* ScPt (110)/trigonal La2O3 (0001), lattice match 2: r2SCAN+rVV10 minimum distance across the interface d_min 2.01 angstrom, interface dipole Δ 1.25 eV
* RbGeI3 (110)/BAs (110): r2SCAN+rVV10 ideal work of separation (W_sep) 0.451 J m-2, minimum distance across the interface d_min 2.35 angstrom, interface dipole Δ -0.132 eV
* Cd2SeTe (001)/PdGe interface: r2SCAN with HSE06 band edges (remark: this method failed a lab check: a barrier's change between two contacts on one III–V crystal; this method failed a lab check: a barrier's change between two nitrides or other such compounds on Si or Ge) n-type Schottky barrier 0.0713 eV, p-type Schottky barrier 1.03 eV
* Ge (100)/VGe2 interface: r2SCAN meta-GGA interfacial energy σ 1.07 J m-2
* MgF2 (101) on CaMg2Bi2 (0001), lattice match 2: r2SCAN+rVV10 with HSE06 band edges valence band discontinuity ΔEv (positive if higher in the film) -7.56 eV, conduction band discontinuity ΔEc (positive if higher in the film) 1.50 eV
* P42/nmc HfO2(001) on Fd-3m Ge(100): r2SCAN+rVV10 ideal work of separation (W_sep) 0.821 J m-2, minimum distance across the interface d_min 1.94 angstrom, interface dipole Δ -0.139 eV
* ZnPS3/SnS2 heterobilayer: r2SCAN+rVV10 adhesion energy 13.0 meV Å⁻², interlayer distance 3.44 angstrom, interface dipole Δ -0.00349 eV
* SiGe (110)/Tm interface: r2SCAN with HSE06 band edges (remark: 4f levels left out) n-type Schottky barrier 0.488 eV, p-type Schottky barrier 0.547 eV
* FeAl3Si2 (001)/KMgF3 (100): r2SCAN+rVV10 minimum distance across the interface d_min 1.80 angstrom, interface dipole Δ 1.72 eV
* Pd (100)/W2B (001): r2SCAN+rVV10 ideal work of separation (W_sep) 5.89 J m-2, minimum distance across the interface d_min 2.59 angstrom, contact potential difference V_CPD -0.000470 eV
* Ge4As2Te7 (0001) on hexagonal MoTe2 (0001): r2SCAN+rVV10 with HSE06 band edges valence band discontinuity ΔEv (positive if higher in the film) 0.751 eV, conduction band discontinuity ΔEc (positive if higher in the film) -0.293 eV
* InGaP2 (110)/Ti5Si3 interface: r2SCAN with HSE06 band edges (remark: this method failed a lab check: a barrier's change between two contacts on one III–V crystal; this method failed a lab check: a barrier's change between two nitrides or other such compounds on Si or Ge) n-type Schottky barrier 0.787 eV, p-type Schottky barrier 0.946 eV
* SnLa4Sb2 (space group #122): r2SCAN meta-GGA (remark: the magnetic order is undecided) magnetic moment 0.22 μB/atom
* La (111) on a rock salt-structured CaO (001) substrate: r2SCAN+rVV10 interfacial distance 2.69 angstrom
* hexagonal C (0001)/tetragonal BaTiO3 (100), lattice match 2: r2SCAN+rVV10 minimum distance across the interface d_min 3.33 angstrom, interface dipole Δ 1.23 eV
* Ag (111)/LaTaO4 (100), lattice match 3: r2SCAN+rVV10 (remark: this method failed a lab check: work of separation) ideal work of separation (W_sep) 0.697 J m-2
* Fm-3m Rb2O(110) on Fd-3m Si(110): r2SCAN+rVV10 ideal work of separation (W_sep) 1.44 J m-2, minimum distance across the interface d_min 1.60 angstrom, interface dipole Δ -2.61 eV
* TaN (10-10) [P-6m2]/Ru (10-10): r2SCAN+rVV10 ideal work of separation (W_sep) 3.29 J m-2, minimum distance across the interface d_min 2.08 angstrom, contact potential difference V_CPD 0.600 eV
* I4/mmm NbPd3(001) on I4/mcm SrS2(001): r2SCAN+rVV10 with HSE06 band edges (remark: this method failed a lab check: a barrier's change between two metals on one substrate) n-type Schottky barrier 1.03 eV, p-type Schottky barrier 1.35 eV
* β-Ga2O3/β-AlGaO3 on β-Al0.25Ga1.75O3(010): a dielectric-dependent hybrid + SOC conduction band discontinuity ΔEc (positive if higher in the second layer) 1.08 eV, computed band gap of the first layer 5.11 eV, computed band gap of the second layer 6.19 eV
* SrMg2As2 (0001) on Cs2SnCl6 (111): r2SCAN+rVV10 with HSE06 band edges valence band discontinuity ΔEv (positive if higher in the film) 2.77 eV, conduction band discontinuity ΔEc (positive if higher in the film) 0.705 eV
* ScAl3 (111)/BaF2 (111): r2SCAN+rVV10 (remark: this method failed a lab check: work of separation) ideal work of separation (W_sep) 0.535 J m-2
* Ga7Y2 (space group #164), (20-21) facet: r2SCAN meta-GGA γ_surf 0.71 J m-2
* SrCO3 (100) on Ge2ON2 (100), lattice match 3: r2SCAN+rVV10 with HSE06 band edges valence band discontinuity ΔEv (positive if higher in the film) 0.625 eV, conduction band discontinuity ΔEc (positive if higher in the film) 2.57 eV
* NbP (103)/hexagonal CdSe (10-10): r2SCAN+rVV10 minimum distance across the interface d_min 2.46 angstrom, interface dipole Δ 0.0432 eV
* YF3 (010) on ZrCoBi (110): r2SCAN+rVV10 with HSE06 band edges valence band discontinuity ΔEv (positive if higher in the film) -6.79 eV, conduction band discontinuity ΔEc (positive if higher in the film) 2.23 eV
* Li (111)/RuGa2 (001), lattice match 2: r2SCAN+rVV10 (remark: this method failed a lab check: work of separation) ideal work of separation (W_sep) 1.98 J m-2
* Bi2Te3/CdI2 heterobilayer: r2SCAN+rVV10 adhesion energy 10.9 meV Å⁻², interlayer distance 3.74 angstrom, interface dipole Δ 0.0732 eV
* SnBaS3 (space group #62): an optimally tuned hybrid with spin-orbit coupling computed energy gap 2.06 eV
* I4/mmm In(001) on Fm-3m Ir(111): r2SCAN+rVV10 ideal work of separation (W_sep) 3.03 J m-2, minimum distance across the interface d_min 2.68 angstrom, contact potential difference V_CPD -1.59 eV
* Xe (100)/InGaAs2 (100) [zincblende (110)]: r2SCAN+rVV10 ideal work of separation (W_sep) 0.131 J m-2, minimum distance across the interface d_min 3.95 angstrom, interface dipole Δ -0.179 eV
* monoclinic HfO2 (11-1) on CdZnTe2 (100) [zincblende (110)]: r2SCAN+rVV10 with HSE06 band edges valence band discontinuity ΔEv (positive if higher in the film) -2.55 eV, conduction band discontinuity ΔEc (positive if higher in the film) 1.58 eV